First-principles data

Compound; Space group; System; Method; Remark; Result
Ni adatom on the Al/Ni-terminated (211) surface of CsCl-type NiAl; -; ideal bulk-truncated surface; RPBE + transition-state theory with r2SCAN vibrations; "the same calculation in r2SCAN missed its lab check on pure metals' adatoms; its lowest form is Ni on Al's site plus Al adatom"; "log₁₀(D⊥ / cm² s⁻¹) of the defect at 300 °C, perpendicular to [01-1] -7.6; log10 of the surface mass-transport diffusivity δD (cm³/s) at 100 °C across [01-1], stoichiometric crystal -26.1; log10 of the surface mass-transport diffusivity δD (cm³/s) at 300 °C across [01-1], stoichiometric crystal -20.4; log10 of the surface mass-transport diffusivity δD (cm³/s) at 400 °C across [01-1], stoichiometric crystal -18.9"
Ni2Si; Pnma; Ni on Si's site paired with one Si vacancy; RPBE + transition-state theory with r2SCAN vibrations; the same calculation in r2SCAN missed its lab check on diffusion in compounds; log10(D_defect,b / cm² s⁻¹) at 300 °C -12.1
Ti adatom on Al-terminated L10 TiAl(001); -; non-reconstructed surface, lowest-γ termination; RPBE + transition-state theory with r2SCAN vibrations; "the same calculation in r2SCAN missed its lab check on pure metals' adatoms; its lowest form is Ti on Al's site plus Al adatom; uses lower magnetic states in which it wasn't relaxed"; "log10 of the defect diffusivity in cm²/s at 300 °C -16.2; log10 of the surface mass-transport diffusivity δD (cm³/s) at 100 °C, stoichiometric crystal -37.0; log10 of the surface mass-transport diffusivity δD (cm³/s) at 300 °C, stoichiometric crystal -27.4; log10 of the surface mass-transport diffusivity δD (cm³/s) at 400 °C, stoichiometric crystal -24.8"
Al adatom on a D0_22-structured Al3Ti(001) slab terminated by Al atoms; -; non-reconstructed surface, lowest-γ termination; r2SCAN + transition-state theory with r2SCAN vibrations; "this method missed its lab check on pure metals' adatoms; uses lower magnetic states in which it wasn't relaxed"; "log10 of the defect diffusivity in cm²/s at 300 °C -8.9; log10 of the surface mass-transport diffusivity δD (cm³/s) at 100 °C, stoichiometric crystal -26.7; log10 of the surface mass-transport diffusivity δD (cm³/s) at 300 °C, stoichiometric crystal -20.8; log10 of the surface mass-transport diffusivity δD (cm³/s) at 400 °C, stoichiometric crystal -19.2"
single Zr adatom on C49 ZrSi2(001) with mixed Si/Zr termination; -; ideal bulk-truncated surface; PBEsol + transition-state theory with r2SCAN vibrations; "the same calculation in r2SCAN missed its lab check on pure metals' adatoms; its lowest form is Zr on Si's site plus Si adatom; a lower path may exist; uses lower magnetic states in which it wasn't relaxed; this ideal face wouldn't be stable in equilibrium"; "log₁₀(D⊥ / cm² s⁻¹) of the defect at 300 °C, perpendicular to [100] -30.6; log10 of the surface mass-transport diffusivity δD (cm³/s) at 100 °C across [100], stoichiometric crystal -80.0; log10 of the surface mass-transport diffusivity δD (cm³/s) at 300 °C across [100], stoichiometric crystal -54.9; log10 of the surface mass-transport diffusivity δD (cm³/s) at 400 °C across [100], stoichiometric crystal -48.0"
HfSi2; Cmcm; Si vacancy; r2SCAN + transition-state theory with r2SCAN vibrations; this method missed its lab check on diffusion in compounds; log10(D_defect,c / cm² s⁻¹) at 300 °C -5.9
IrSi; Pnma; Si vacancy; RPBE + transition-state theory with r2SCAN vibrations; "the same calculation in r2SCAN missed its lab check on diffusion in compounds; the perfect crystal would probably distort at 0 K; a lower path may exist; the crystal distorts easily, so it may depend on the cell; an unusually small prefactor, for which the harmonic approximation is untested"; log10(D_defect,c / cm² s⁻¹) at 300 °C -15.7
aluminum vacancy at the aluminum/lutetium-terminated (100) face of Al3Lu in the L12 structure; -; non-reconstructed surface, lowest-γ termination; PBEsol + transition-state theory with r2SCAN vibrations; the same calculation in r2SCAN missed its lab check on pure metals' adatoms; "log10 of the defect diffusivity in cm²/s at 300 °C -22.6; log10 of the surface mass-transport diffusivity δD (cm³/s) at 100 °C, stoichiometric crystal -57.7; log10 of the surface mass-transport diffusivity δD (cm³/s) at 300 °C, stoichiometric crystal -40.3; log10 of the surface mass-transport diffusivity δD (cm³/s) at 400 °C, stoichiometric crystal -35.5"
Y adatom on the CrB-type YSi(010) surface with Y termination; -; non-reconstructed surface, lowest-γ termination; PBEsol + transition-state theory with r2SCAN vibrations; "the same calculation in r2SCAN missed its lab check on pure metals' adatoms; this ideal face wouldn't be stable in equilibrium"; "log10 of the surface-defect hopping diffusivity in cm²/s at 300 °C, parallel to [001] -7.1; lg(δD) for surface mass transport parallel to [001], δD in cm³/s, T = 100 °C, stoichiometric crystal -52.1; lg(δD) for surface mass transport parallel to [001], δD in cm³/s, T = 300 °C, stoichiometric crystal -37.1; lg(δD) for surface mass transport parallel to [001], δD in cm³/s, T = 400 °C, stoichiometric crystal -33.0"
Co adatom on Si-terminated fluorite CoSi2(311); -; non-reconstructed surface, lowest-γ termination; r2SCAN + transition-state theory with r2SCAN vibrations; "this method missed its lab check on pure metals' adatoms; its lowest form is Si vacancy plus Si adatom plus Co adatom; the vibrations may not be converged with the k-points; the vibrations' electronic state is unsure; this ideal face wouldn't be stable in equilibrium"; "log10 of the surface-defect hopping diffusivity in cm²/s at 300 °C, parallel to [0-11] -12.9; lg(δD) for surface mass transport parallel to [0-11], δD in cm³/s, T = 100 °C, stoichiometric crystal -34.9; lg(δD) for surface mass transport parallel to [0-11], δD in cm³/s, T = 300 °C, stoichiometric crystal -26.8; lg(δD) for surface mass transport parallel to [0-11], δD in cm³/s, T = 400 °C, stoichiometric crystal -24.5"
ScSi; Cmcm; Si on Sc's site paired with one Sc vacancy; PBEsol + transition-state theory with r2SCAN vibrations; "the same calculation in r2SCAN missed its lab check on diffusion in compounds; its lowest form is 2 × Sc vacancy plus Si interstitial; a lower path may exist"; log10(D_defect,b / cm² s⁻¹) at 300 °C -19.2
Pd2Si; P-62m; Pd on Si's site paired with one Si vacancy; r2SCAN + transition-state theory with r2SCAN vibrations; "this method missed its lab check on diffusion in compounds; the vibrations may not be converged with the k-points; may not be converged with the cell's size; the crystal distorts easily, so it may depend on the cell; may be far off, as the crystal is nearly unstable"; log10(D_defect,c / cm² s⁻¹) at 300 °C -5.9
Al4Ca; I4/mmm, No. 139; complex of one Ca atom on an Al site and one Al vacancy; PBEsol + transition-state theory with r2SCAN vibrations; the same calculation in r2SCAN missed its lab check on diffusion in compounds; log₁₀(Dd / cm² s⁻¹) of the defect itself at 300 °C, perpendicular to the c axis -14.1
LuSi; Cmcm, No. 63; complex of one Lu atom on an Si site and one Si vacancy; PBEsol + transition-state theory with r2SCAN vibrations; the same calculation in r2SCAN missed its lab check on diffusion in compounds; log10 Dd ∥ a (defect diffusivity in cm²/s, T = 300 °C) -31.9
Al adatom on the CsCl-type RhAl(210) surface with Al termination; -; non-reconstructed surface, lowest-γ termination; RPBE + transition-state theory with r2SCAN vibrations; the same calculation in r2SCAN missed its lab check on pure metals' adatoms; "log₁₀(D⊥ / cm² s⁻¹) of the defect at 300 °C, perpendicular to [001] -10.1; log10 of the surface mass-transport diffusivity δD (cm³/s) at 100 °C across [001], stoichiometric crystal -38.6; log10 of the surface mass-transport diffusivity δD (cm³/s) at 300 °C across [001], stoichiometric crystal -28.2; log10 of the surface mass-transport diffusivity δD (cm³/s) at 400 °C across [001], stoichiometric crystal -25.3"
RhSi; Pnma, No. 62; Si_i center; r2SCAN + transition-state theory with r2SCAN vibrations; "this method missed its lab check on diffusion in compounds; a lower path may exist"; log10 Dd ∥ a (defect diffusivity in cm²/s, T = 300 °C) -15.0
Hf2Si; I4/mcm, No. 140; complex of one Si atom on an Hf site and one Hf vacancy; PBEsol + transition-state theory with r2SCAN vibrations; "the same calculation in r2SCAN missed its lab check on diffusion in compounds; a lower path may exist"; log₁₀(Dd / cm² s⁻¹) of the defect itself at 300 °C, perpendicular to the c axis -23.4
Al8Mo3; C2/m, No. 12; V_Mo center, unit cell angle β = 101°; PBEsol + transition-state theory with r2SCAN vibrations; "the same calculation in r2SCAN missed its lab check on diffusion in compounds; a lower path may exist"; log10(D_defect,b / cm² s⁻¹) at 300 °C -32.2
the Sc adatom on Al/Sc-terminated L12 Al3Sc(111); -; ideal cut; RPBE + transition-state theory with r2SCAN vibrations; the same calculation in r2SCAN missed its lab check on pure metals' adatoms; "log10 of the defect diffusivity in cm²/s at 300 °C -5.4; log10 of the surface mass-transport diffusivity δD (cm³/s) at 100 °C, stoichiometric crystal -36.0; log10 of the surface mass-transport diffusivity δD (cm³/s) at 300 °C, stoichiometric crystal -26.6; log10 of the surface mass-transport diffusivity δD (cm³/s) at 400 °C, stoichiometric crystal -24.1"
NiSi; Pnma, No. 62; V_Si center; RPBE + transition-state theory with r2SCAN vibrations; the same calculation in r2SCAN missed its lab check on diffusion in compounds; log10 Dd ∥ a (defect diffusivity in cm²/s, T = 300 °C) -13.5
Os2Al3; I4/mmm, No. 139; Os_i center; PBEsol + transition-state theory with r2SCAN vibrations; "the same calculation in r2SCAN missed its lab check on diffusion in compounds; its lowest form is Os on Al's site plus Al interstitial; a lower path may exist; uses lower magnetic states in which it wasn't relaxed"; log10(D_defect,c / cm² s⁻¹) at 300 °C -9.8
Os vacancy on the Si-terminated (111) surface of CsCl-type OsSi; -; non-reconstructed surface, lowest-γ termination; PBEsol + transition-state theory with r2SCAN vibrations; "the same calculation in r2SCAN missed its lab check on pure metals' adatoms; a lower path may exist; this ideal face wouldn't be stable in equilibrium"; "log10 of the defect diffusivity in cm²/s at 300 °C -29.7; log10 of the surface mass-transport diffusivity δD (cm³/s) at 100 °C, stoichiometric crystal -66.3; log10 of the surface mass-transport diffusivity δD (cm³/s) at 300 °C, stoichiometric crystal -47.2; log10 of the surface mass-transport diffusivity δD (cm³/s) at 400 °C, stoichiometric crystal -41.9"
surface Al vacancy on C2/m CuAl(100) with Al/Cu termination; -; ideal bulk cut, most stable termination, unit cell with β = 125°; r2SCAN + transition-state theory with r2SCAN vibrations; "this method missed its lab check on pure metals' adatoms; its lowest form is Al vacancy plus Cu vacancy plus Cu adatom; this ideal face wouldn't be stable in equilibrium"; "log₁₀(D⊥ / cm² s⁻¹) of the defect at 300 °C, perpendicular to [0-10] -17.3; log10 of the surface mass-transport diffusivity δD (cm³/s) at 100 °C across [0-10], stoichiometric crystal -44.4; log10 of the surface mass-transport diffusivity δD (cm³/s) at 300 °C across [0-10], stoichiometric crystal -31.5; log10 of the surface mass-transport diffusivity δD (cm³/s) at 400 °C across [0-10], stoichiometric crystal -28.0"
the Cu adatom on Al/Cu-terminated D513 Cu2Al3(10-10); -; ideal cut, lowest-energy termination; r2SCAN + transition-state theory with r2SCAN vibrations; "this method missed its lab check on pure metals' adatoms; its lowest form is Cu on Al's site plus Al adatom; a lower form of the defect may exist; this ideal face wouldn't be stable in equilibrium"; "log₁₀(D⊥ / cm² s⁻¹) of the defect at 300 °C, perpendicular to [010] -9.5; log10 of the surface mass-transport diffusivity δD (cm³/s) at 100 °C across [010], stoichiometric crystal -26.0; log10 of the surface mass-transport diffusivity δD (cm³/s) at 300 °C across [010], stoichiometric crystal -20.5; log10 of the surface mass-transport diffusivity δD (cm³/s) at 400 °C across [010], stoichiometric crystal -19.0"
adsorbed Si atom on Si/Ta-terminated Ta2Si(101) (CuAl2 structure); -; non-reconstructed surface, lowest-γ termination; r2SCAN + transition-state theory with r2SCAN vibrations; "this method missed its lab check on pure metals' adatoms; this ideal face wouldn't be stable in equilibrium; the path runs obliquely to this direction"; log₁₀(D⊥ / cm² s⁻¹) of the defect at 300 °C, perpendicular to [-1-11] -21.0
Ir adatom on fcc Ir(311); -; ideal bulk-truncated surface; PBEsol + transition-state theory with r2SCAN vibrations; the same calculation in r2SCAN missed its lab check; "log10 of the surface-defect hopping diffusivity in cm²/s at 300 °C, parallel to [0-11] -11.5; lg(δD) for surface mass transport along [0-11], δD in cm³/s, T = 100 °C -32.2; lg(δD) for surface mass transport along [0-11], δD in cm³/s, T = 300 °C -24.6; lg(δD) for surface mass transport along [0-11], δD in cm³/s, T = 400 °C -22.5"
HfAl; Cmcm, No. 63; V_Hf-V_Al divacancy; PBEsol + transition-state theory with r2SCAN vibrations; "the same calculation in r2SCAN missed its lab check on diffusion in compounds; a lower path may exist"; log10 Dd ∥ a (defect diffusivity in cm²/s, T = 300 °C) -7.8
Si adatom on Si-terminated fluorite NiSi2(311); -; non-reconstructed surface, lowest-γ termination; r2SCAN + transition-state theory with r2SCAN vibrations; "this method missed its lab check on pure metals' adatoms; a lower path may exist; this ideal face wouldn't be stable in equilibrium"; log10 of the surface-defect hopping diffusivity in cm²/s at 300 °C, parallel to [0-11] -10.4
Si adatom on the MnP-type PdSi(011) surface with Si termination; -; non-reconstructed surface, lowest-γ termination; PBEsol + transition-state theory with r2SCAN vibrations; "the same calculation in r2SCAN missed its lab check on pure metals' adatoms; this ideal face wouldn't be stable in equilibrium"; "log10 of the surface-defect hopping diffusivity in cm²/s at 300 °C, parallel to [100] -6.8; lg(δD) for surface mass transport parallel to [100], δD in cm³/s, T = 100 °C, stoichiometric crystal -20.6; lg(δD) for surface mass transport parallel to [100], δD in cm³/s, T = 300 °C, stoichiometric crystal -16.8; lg(δD) for surface mass transport parallel to [100], δD in cm³/s, T = 400 °C, stoichiometric crystal -15.8"
CaSi; Cmcm, No. 63; Ca_i center; r2SCAN + transition-state theory with r2SCAN vibrations; "this method missed its lab check on diffusion in compounds; a lower path may exist; uses lower magnetic states in which it wasn't relaxed"; log10(D_defect,b / cm² s⁻¹) at 300 °C -13.3
the Al adatom on Al/Ru-terminated Os2Al3-type Ru2Al3(110); -; ideal cut; r2SCAN + transition-state theory with r2SCAN vibrations; "this method missed its lab check on pure metals' adatoms; this ideal face wouldn't be stable in equilibrium; uses lower magnetic states in which it wasn't relaxed"; log10 of the surface-defect hopping diffusivity in cm²/s at 300 °C, parallel to [-110] -11.5
Mo3Al; Pm-3n, No. 223; Al_i center; RPBE + transition-state theory with r2SCAN vibrations; the same calculation in r2SCAN missed its lab check on diffusion in compounds; log10 of the defect diffusion coefficient in cm²/s at 300 °C -6.3